r2SCAN ΔSCF on r2SCAN+rVV10 geometries run on α-cristobalite SiO2(101) with 4.9 single silanols per nm², N atom (in C9H23HfN3; bonded to 2 C and Hf; accepting an H bond from O; one of 2 alike) of the adsorbed product of the step O-Hf(NEtMe)3* + H → O-Hf(NEtMe)2(NMeCHMe)* + H2 (earlier: Hf(NEtMe)4 binds at O-H and loses NEtMe as HNEtMe), coverage 0.61 per nm² (remark: not checked against measurements; the product may have lower forms) finished: core-level N 1s binding-energy shift (relative to N bonded to 2 C and Hf in gaseous Hf(NEtMe)4) = 0.31 eV, initial-state part of the N 1s shift (relative to N bonded to 2 C and Hf in gaseous Hf(NEtMe)4) = 0.84 eV, final-state (screening) part of the N 1s shift (relative to N bonded to 2 C and Hf in gaseous Hf(NEtMe)4) = -0.53 eV
HSE06 ΔSCF on r2SCAN+rVV10 geometries run on β-Si3N4(0001) (6.0 NH2/nm², 6.0 NH/nm²), N atom (in ClH3NSi; bonded to 2 H and Si; accepting an H bond from N) of the adsorbed product of the step N-SiHCl2* + NH3 → N-SiHCl(NH2)* + HCl (earlier: SiHCl3 binds at N-H and loses Cl as HCl), areal coverage of 0.67 per square nanometer (remark: not checked against measurements; the product may have lower forms) finished: core-level N 1s binding-energy shift (relative to N bonded to 3 H in gaseous NH3) = -2.13 eV
r2SCAN ΔSCF run on 2H-AlN, aluminum-site zinc next to a nitrogen vacancy defect, charge 0, atom: N with 3 Al at 1.85 to 1.86 Å and 1 Zn at 2.02 Å, 2.0 Å from the defect (remark: such values missed their lab check) finished: core-level N 1s binding-energy shift (relative to the perfect crystal) = -0.54 eV, initial-state part of the N 1s shift (relative to the perfect crystal) = -0.31 eV, final-state (screening) part of the N 1s shift (relative to the perfect crystal) = -0.23 eV
r2SCAN ΔSCF on r2SCAN+rVV10 geometries run on bare Mo(110), N atom (bonded to 2 C, and to Mo of the surface) of intact adsorbed pyridine, coverage 0.89 per nm² (remark: not checked against measurements) finished: core-level N 1s binding-energy shift (relative to N bonded to 2 C in gaseous pyridine, after adding the adsorbate-free surface's work function) = -1.92 eV, initial-state part of the N 1s shift (relative to N bonded to 2 C in gaseous pyridine, after adding the adsorbate-free surface's work function) = 1.39 eV, final-state (screening) part of the N 1s shift (relative to N bonded to 2 C in gaseous pyridine, after adding the adsorbate-free surface's work function) = -3.31 eV
r2SCAN ΔSCF on r2SCAN+rVV10 geometries run on amorphous HfO2 with 6.7 F atoms/nm², N atom (bonded to 2 C and Si, and to Hf of the surface) of intact adsorbed SiMe3(NMe2), areal coverage of 0.84 per square nanometer (remark: not checked against measurements; one small patch, and a learned potential made the glass; the surface is metastable, as it has a lower form) finished: core-level N 1s binding-energy shift (relative to N bonded to 2 C and Si in gaseous SiMe3(NMe2)) = 1.12 eV, initial-state part of the N 1s shift (relative to N bonded to 2 C and Si in gaseous SiMe3(NMe2)) = 2.50 eV, final-state (screening) part of the N 1s shift (relative to N bonded to 2 C and Si in gaseous SiMe3(NMe2)) = -1.38 eV
r2SCAN ΔSCF on r2SCAN+rVV10 geometries run on bare Ir(111), N atom (bonded to 2 C and Hf, and to Ir of the surface; one of 3 alike) of intact adsorbed HfCp(NMe2)3, coverage 0.98 per nm² (remark: not checked against measurements) finished: core-level N 1s binding-energy shift (relative to N bonded to 2 C and Hf in gaseous HfCp(NMe2)3, after adding the adsorbate-free surface's work function) = 1.45 eV, initial-state part of the N 1s shift (relative to N bonded to 2 C and Hf in gaseous HfCp(NMe2)3, after adding the adsorbate-free surface's work function) = 3.81 eV, final-state (screening) part of the N 1s shift (relative to N bonded to 2 C and Hf in gaseous HfCp(NMe2)3, after adding the adsorbate-free surface's work function) = -2.36 eV
HSE06 ΔSCF on r2SCAN geometries run on wurtzite GaN (P63mc), Sn on Ga's site next to interstitial F, charge 0, atom: N with 3 Ga at 1.96 to 1.97 Å and 1 Sn at 2.06 Å, 2.1 Å from the defect (remark: such values missed their lab check) finished: core-level N 1s binding-energy shift (relative to the perfect crystal) = 0.33 eV
PBEsol ΔSCF on r2SCAN+rVV10 geometries run on clean Si(100)-p(2×2) with buckled dimers, N atom (bonded to 2 H and C, and to Si of the surface) of intact adsorbed tBuNH2, areal coverage of 0.85 per square nanometer (remark: not checked against measurements) finished: core-level N 1s binding-energy shift (relative to N bonded to 2 H and C in gaseous tBuNH2) = 1.30 eV
r2SCAN ΔSCF on r2SCAN+rVV10 geometries run on amorphous Al2O3 with 7.2 F per nm², N atom (bonded to 3 Si, and to Al of the surface) of intact adsorbed trisilylamine, coverage 0.90 per nm² (remark: not checked against measurements; one small patch, and a learned potential made the glass; the surface is metastable, as it has a lower form) finished: core-level N 1s binding-energy shift (relative to N bonded to 3 Si in gaseous SiH3(NSi2H6)) = 1.42 eV, initial-state part of the N 1s shift (relative to N bonded to 3 Si in gaseous SiH3(NSi2H6)) = 2.40 eV, final-state (screening) part of the N 1s shift (relative to N bonded to 3 Si in gaseous SiH3(NSi2H6)) = -0.98 eV
PBEsol ΔSCF on r2SCAN+rVV10 geometries run on clean (0001) surface of ruthenium, N atom (in H3N2; bonded to H and N, and to 2 Ru of the surface) of the adsorbed product of the step N2H4 → NHNH2* + H* (N2H4 dissociates at a bond to H), areal coverage of 0.99 per square nanometer (remark: not checked against measurements; the product may have lower forms) finished: core-level N 1s binding-energy shift (relative to N bonded to 2 H and N in gaseous N2H4, after adding the adsorbate-free surface's work function) = -1.42 eV